Calculated properties

CoFe2(0 0 1) surface in #69, film thickness 5.9 Å
functional: r2SCAN meta-GGA
remark: doubtful: it includes the strain energy of another functional's geometry
surface energy: 2.66 J/m2

K2HOBr in P21/m, (010) surface, 6.3 Å film
functional: DFT-LDA
remark: doubtful: it includes the strain energy of another functional's geometry
surface energy: 0.35 J/m2

Zn5Hf4Sc(1 1 0) surface in #123, film thickness 9.2 Å
functional: PET-OMat-S (machine-learned potential)
surface energy: 1.55 J/m2

ZrInAgTe3(0 1 0) surface in #11, film thickness 10.2 Å
functional: PET-OMat-S (machine-learned potential)
surface energy: 0.28 J/m2

GaFe8(1 1 0) surface in #139, film thickness 17.9 Å
functional: r2SCAN meta-GGA
surface energy: 2.66 J/m2

AgCaGe2(0 1 0) surface in #11, film thickness 6.4 Å
functional: r²SCAN+SOC
remark: doubtful: it includes the strain energy of another functional's geometry
surface energy: 0.74 J/m2

Fe5B2(1 0 0) surface in #65, film thickness 5.8 Å
functional: HSE06 hybrid DFT
remark: doubtful: it includes the strain energy of another functional's geometry
surface energy: 2.67 J/m2

AuLuSi(11-20) surface in #187, film thickness 4.3 Å
functional: r²SCAN+SOC
remark: doubtful: it includes the strain energy of another functional's geometry
surface energy: 1.56 J/m2

Bi2Ni(1 1 0) surface in #205, film thickness 4.6 Å
functional: MACE-MPA-0 (machine-learned potential)
surface energy: 0.31 J/m2

AlLaGe2(0 0 1) surface in #63, film thickness 7.1 Å
functional: HSE06 hybrid DFT
remark: doubtful: it includes the strain energy of another functional's geometry
surface energy: 0.45 J/m2

chalcopyrite CuBSe2(1 1 0) surface in #122, film thickness 7.4 Å
functional: r2SCAN meta-GGA
surface energy: 0.29 J/m2

Ag3Te(1 1 1) surface in #221, film thickness 9.8 Å
functional: DFT (PBEsol)
surface energy: 0.54 J/m2

LaBaTe2(11-20) surface in #166, film thickness 9.3 Å
functional: r2SCAN meta-GGA
surface energy: 0.65 J/m2

Zn4CdSSe4(1 0 0) surface in #119, film thickness 8.0 Å
functional: DFT-LDA
remark: doubtful: it includes the strain energy of another functional's geometry
surface energy: 0.50 J/m2

Co2IrSc4(10-11) surface in #166, film thickness 11.2 Å
functional: vdW-DF-cx
remark: doubtful: it includes the strain energy of another functional's geometry
surface energy: 1.97 J/m2

CuSn2As3 in Cc, (010) surface, 12.4 Å film
functional: DFT (PBEsol)
surface energy: 0.65 J/m2

Ru4Rh in P-3m1, (10-11) surface, 9.3 Å film
functional: HSE06 hybrid DFT
remark: doubtful: it includes the strain energy of another functional's geometry
surface energy: 3.31 J/m2

Ni3Pt2Fe2(1 0 1) surface in #139, film thickness 7.8 Å
functional: DFT (PBEsol)
surface energy: 2.48 J/m2

GaAgSc(11-20) surface in #194, film thickness 8.9 Å
functional: PET-MAD-S 1.6 (machine-learned potential)
surface energy: 1.51 J/m2

NaAlI4 in I-4, (100) surface, 17.8 Å film
functional: DFT-LDA
remark: doubtful: it includes the strain energy of another functional's geometry
surface energy: 0.05 J/m2

MoTa4(1 0 0) surface in #87, film thickness 14.6 Å
functional: HSE06 hybrid DFT
remark: doubtful: it includes the strain energy of another functional's geometry
surface energy: 3.12 J/m2

NbFr2SeBr5(1 0 0) surface in #107, film thickness 15.1 Å
functional: HSE06 hybrid DFT
surface energy: 0.07 J/m2

InScYN3(0 1 0) surface in #59, film thickness 9.4 Å
functional: HSE06 hybrid DFT
surface energy: 0.95 J/m2

Ga2LaGe2(11-20) surface in #164, film thickness 4.4 Å
functional: r2SCAN meta-GGA
surface energy: 0.79 J/m2

Ni2PdCo3(1 0 1) surface in #123, film thickness 9.8 Å
functional: vdW-DF2
remark: doubtful: it includes the strain energy of another functional's geometry
surface energy: 1.64 J/m2

In2Hf(0 0 1) surface in #141, film thickness 20.1 Å
functional: SevenNet-l3i5 (machine-learned potential)
surface energy: 1.08 J/m2

GeO2 (germania) in #12, (0 0 1) slab, film thickness 10.6 Å
functional: SOGGA
remark: doubtful: it includes the strain energy of another functional's geometry
surface energy: 0.63 J/m2

ZnSr2PAs(1 1 0) surface in #36, film thickness 8.2 Å
functional: HSE06 hybrid DFT
surface energy: 0.84 J/m2

In3GaAlSb5 in Imm2, (100) surface, 4.5 Å film
functional: vdW-DF3-opt1
remark: doubtful: it includes the strain energy of another functional's geometry
surface energy: 0.48 J/m2

PtNi2Cu3 in P3m1, (11-20) surface, 7.8 Å film
functional: MACE-MPA-0 (machine-learned potential)
surface energy: 1.82 J/m2

Heusler SnPd2Hf(1 1 0) surface in #225, film thickness 11.5 Å
functional: OFR2
remark: doubtful: it includes the strain energy of another functional's geometry
surface energy: 1.42 J/m2

Sn4CuNiCa2(0 1 0) surface in #38, film thickness 10.9 Å
functional: BEEF-vdW
remark: doubtful: it includes the strain energy of another functional's geometry
surface energy: 0.64 J/m2